Q: What does r2SCAN+rVV10 with HSE06 band edges give for 1L-SrFI/1L-SnS (remark: this method failed a lab check: barrier for holes)?
A: The hole barrier from the lower sheet into the upper is 2.22 eV.

Q: What does r2SCAN+rVV10 give for hexagonal NdGa2 (0001) deposited on hexagonal CdSe (0001)B, coincidence cell 3?
A: The shortest distance across is 3.04 Å and the interface dipole is -1.73 eV.

Q: What does r2SCAN+rVV10 with HSE06 band edges give for fcc Cu (100) on top of orthorhombic BaNb2O6 (010) (remark: this method failed a lab check: a barrier's change between two metals on one substrate)?
A: The electron barrier is 0.320 eV and the hole barrier is 4.02 eV.

Task: estimate the r2SCAN+rVV10 result for monoclinic Pt5Se4 (001) deposited on tetragonal CuAl2 (101).
Answer: work of separation 1.75 J/m², shortest distance across 2.41 Å and contact potential 0.680 eV

Q: What does r2SCAN+rVV10 give for ZnH8C6O4 (P-1)?
A: The density is 2.01 g/cm³, the energy above competing phases is 102 meV/atom and the cohesive energy is 4.72 eV/atom.

Task: estimate the DFT-r2SCAN result for InGaTe3 (Cc).
Answer: shear modulus 14 GPa and Young's modulus 36 GPa

Q: What does r2SCAN+rVV10 give for rhombohedral LiCoO2 (0001) deposited on orthorhombic FeSe2 (001)?
A: The work of separation is 0.707 J/m², the shortest distance across is 2.68 Å and the interface dipole is -2.68 eV.

Task: estimate the r2SCAN+rVV10 with HSE06 band edges result for β-Mo2N (001) on top of tetragonal CdZnTe2 (001) [zincblende (100)], coincidence cell 3 (remark: this method failed a lab check: a barrier's change between two metals on one substrate).
Answer: electron barrier 0.687 eV and hole barrier 0.843 eV

Q: What does r2SCAN+rVV10 give for hexagonal ZnO (10-10) deposited on orthorhombic Na2PtO2 (011)?
A: The work of separation is 1.70 J/m², the shortest distance across is 2.11 Å and the interface dipole is 3.24 eV.

Q: What does r2SCAN+rVV10 with HSE06 band edges give for rhombohedral Ca2AsI (0001) on hexagonal WS2 (0001)?
A: The valence offset (film less substrate) is 0.415 eV and the conduction offset (film less substrate) is 1.01 eV.

Task: estimate the r2SCAN+rVV10 with HSE06 band edges result for MgBr2 on CdPSe3 (remark: this method failed a lab check: barrier for holes).
Answer: hole barrier from the lower sheet into the upper 1.83 eV

Task: estimate the DFT-r2SCAN result for a stack with a mixed oxide of magnesium (50%) and tantalum (50%) between amorphous SiO2 and amorphous HfO2 (remark: a learned potential made the glass).
Answer: threshold shift -0.199 V, added thickness 2.38 Å and energy per cation from its crystalline oxide 0.140 eV

Q: What does r2SCAN+rVV10 give for monoclinic ZrSe3 (001) deposited on cubic CeO2 (110)?
A: The work of separation is 0.443 J/m², the shortest distance across is 3.40 Å and the interface dipole is -0.00621 eV.

Q: What does r2SCAN+rVV10 with HSE06 band edges give for 1L-ZrSeS/1L-MoSe2?
A: The electron barrier from the lower sheet into the upper is -1.02 eV.

Task: estimate the r2SCAN+rVV10 result for R-3m Bi(01-12) on Pnma NiSi(011).
Answer: work of separation 1.27 J/m², shortest distance across 2.68 Å and contact potential -0.690 eV

Task: estimate the r2SCAN+rVV10 with HSE06 band edges result for fcc Pt (111) on top of rhombohedral In6WO12 (0001) (remark: this method failed a lab check: a barrier's change between two metals on one substrate).
Answer: electron barrier 1.01 eV and hole barrier 2.71 eV